Computed values

| Compound | Symmetry | Case | Theory | Work function [eV] |
|---|---|---|---|---|
| YNi2B2C(100) surface | I4/mmm, #139 | 5.3 Å film | DFT-r2SCAN | 4.09 |